DFT results

orthorhombic Cs5Nb2S4Cl9 (No. 71), valence-band holes by r2SCAN+SOC => Seebeck coefficient at 600 K (doping 1e+18 per cm³) 690 μV/K, Seebeck coefficient at 600 K (doping 1e+19 per cm³) 491 μV/K, Seebeck coefficient at 600 K (doping 1e+20 per cm³) 291 μV/K, Seebeck coefficient at 600 K (doping 1e+21 per cm³) 70 μV/K
orthorhombic SrYAl3O7 (No. 35), conduction electrons by r2SCAN+SOC => Seebeck coefficient at 600 K (doping 1e+18 per cm³) -488 μV/K, Seebeck coefficient at 600 K (doping 1e+19 per cm³) -293 μV/K, Seebeck coefficient at 600 K (doping 1e+20 per cm³) -120 μV/K
rhombohedral Li6TeO6 (lithium orthotellurate) (No. 148), conduction electrons by HSE06+SOC => Seebeck coefficient at 600 K (doping 1e+18 per cm³) -515 μV/K, Seebeck coefficient at 600 K (doping 1e+19 per cm³) -319 μV/K, Seebeck coefficient at 600 K (doping 1e+20 per cm³) -140 μV/K
orthorhombic Sr2Sn (No. 62), conduction electrons by r2SCAN+SOC (remark: The undoped crystal's own electrons and holes change the coefficient by 10 μV/K or more up to 10¹⁸ per cm³ at 600 K and up to 10¹⁹ at 900 K, and the second set's often at heavier doping and lower temperature too. Those values hang on the gap, and on giving electrons and holes the same relaxation time. r2SCAN usually makes a gap too narrow. HSE06 gives these bands a gap of 0.57 eV) => Seebeck coefficient at 600 K (doping 1e+18 per cm³) -436 μV/K, Seebeck coefficient at 600 K (doping 1e+19 per cm³) -286 μV/K, Seebeck coefficient at 600 K (doping 1e+20 per cm³) -155 μV/K, Seebeck coefficient at 600 K (doping 1e+21 per cm³) -71 μV/K
monoclinic CsAg(NO3)2 (No. 12), conduction electrons by HSE06+SOC => Seebeck coefficient at 600 K (doping 1e+18 per cm³) -758 μV/K, Seebeck coefficient at 600 K (doping 1e+19 per cm³) -560 μV/K, Seebeck coefficient at 600 K (doping 1e+20 per cm³) -362 μV/K, Seebeck coefficient at 600 K (doping 1e+21 per cm³) -165 μV/K
tetragonal KNaO (No. 129), conduction electrons by HSE06+SOC => Seebeck coefficient at 600 K (doping 1e+18 per cm³) -460 μV/K, Seebeck coefficient at 600 K (doping 1e+19 per cm³) -265 μV/K, Seebeck coefficient at 600 K (doping 1e+20 per cm³) -101 μV/K
orthorhombic In3GaF6 (No. 69), valence-band holes by r2SCAN+SOC (remark: The undoped crystal's own electrons and holes change the coefficient by 10 μV/K or more up to 10¹⁸ per cm³ at 900 K, and the second set's often at heavier doping and lower temperature too. Those values hang on the gap, and on giving electrons and holes the same relaxation time. r2SCAN usually makes a gap too narrow. HSE06 gives these bands a gap of 1.83 eV) => Seebeck coefficient at 600 K (doping 1e+18 per cm³) 648 μV/K, Seebeck coefficient at 600 K (doping 1e+19 per cm³) 450 μV/K, Seebeck coefficient at 600 K (doping 1e+20 per cm³) 255 μV/K, Seebeck coefficient at 600 K (doping 1e+21 per cm³) 96 μV/K
ZnAl10O16 (R3m), electrons by r2SCAN+SOC => Seebeck coefficient at 600 K (doping 1e+18 per cm³) -468 μV/K, Seebeck coefficient at 600 K (doping 1e+19 per cm³) -274 μV/K, Seebeck coefficient at 600 K (doping 1e+20 per cm³) -107 μV/K
triclinic MgSO4·5H2O (No. 2), valence-band holes by r2SCAN+SOC (remark: The holes are so heavy that they may hop rather than move in bands, which the calculation assumes) => Seebeck coefficient at 600 K (doping 1e+18 per cm³) 839 μV/K, Seebeck coefficient at 600 K (doping 1e+19 per cm³) 641 μV/K, Seebeck coefficient at 600 K (doping 1e+20 per cm³) 443 μV/K, Seebeck coefficient at 600 K (doping 1e+21 per cm³) 245 μV/K
monoclinic AgAlP2Se6 (No. 5), conduction electrons by HSE06+SOC => Seebeck coefficient at 600 K (doping 1e+18 per cm³) -427 μV/K, Seebeck coefficient at 600 K (doping 1e+19 per cm³) -238 μV/K, Seebeck coefficient at 600 K (doping 1e+20 per cm³) -112 μV/K, Seebeck coefficient at 600 K (doping 1e+21 per cm³) -92 μV/K
tetragonal Ga2Se3 (gallium(III) selenide) (No. 109), valence-band holes by HSE06+SOC => Seebeck coefficient at 600 K (doping 1e+18 per cm³) 584 μV/K, Seebeck coefficient at 600 K (doping 1e+19 per cm³) 389 μV/K, Seebeck coefficient at 600 K (doping 1e+20 per cm³) 217 μV/K, Seebeck coefficient at 600 K (doping 1e+21 per cm³) 95 μV/K
beta-calcium pentafluoroaluminate, valence-band holes by HSE06+SOC (remark: The holes are so heavy that they may hop rather than move in bands, which the calculation assumes) => Seebeck coefficient at 600 K (doping 1e+18 per cm³) 847 μV/K, Seebeck coefficient at 600 K (doping 1e+19 per cm³) 649 μV/K, Seebeck coefficient at 600 K (doping 1e+20 per cm³) 450 μV/K, Seebeck coefficient at 600 K (doping 1e+21 per cm³) 251 μV/K
monoclinic ScGa3N4 (No. 8), valence-band holes by HSE06+SOC => Seebeck coefficient at 600 K (doping 1e+18 per cm³) 764 μV/K, Seebeck coefficient at 600 K (doping 1e+19 per cm³) 566 μV/K, Seebeck coefficient at 600 K (doping 1e+20 per cm³) 368 μV/K, Seebeck coefficient at 600 K (doping 1e+21 per cm³) 179 μV/K
paraelectric antimony sulfoiodide, conduction electrons by r2SCAN+SOC => Seebeck coefficient at 600 K (doping 1e+18 per cm³) -607 μV/K, Seebeck coefficient at 600 K (doping 1e+19 per cm³) -409 μV/K, Seebeck coefficient at 600 K (doping 1e+20 per cm³) -214 μV/K, Seebeck coefficient at 600 K (doping 1e+21 per cm³) -57 μV/K
monoclinic Ca2ZrTiO6 (No. 14), conduction electrons by HSE06+SOC => Seebeck coefficient at 600 K (doping 1e+18 per cm³) -715 μV/K, Seebeck coefficient at 600 K (doping 1e+19 per cm³) -518 μV/K, Seebeck coefficient at 600 K (doping 1e+20 per cm³) -329 μV/K, Seebeck coefficient at 600 K (doping 1e+21 per cm³) -161 μV/K
orthorhombic Ag2S3 (No. 43), conduction electrons by r2SCAN+SOC (remark: The undoped crystal's own electrons and holes change the coefficient by 10 μV/K or more up to 10¹⁸ per cm³ at 900 K, and the second set's often at heavier doping and lower temperature too. Those values hang on the gap, and on giving electrons and holes the same relaxation time. r2SCAN usually makes a gap too narrow. HSE06 gives these bands a gap of 1.71 eV) => Seebeck coefficient at 600 K (doping 1e+18 per cm³) -646 μV/K, Seebeck coefficient at 600 K (doping 1e+19 per cm³) -449 μV/K, Seebeck coefficient at 600 K (doping 1e+20 per cm³) -260 μV/K, Seebeck coefficient at 600 K (doping 1e+21 per cm³) -112 μV/K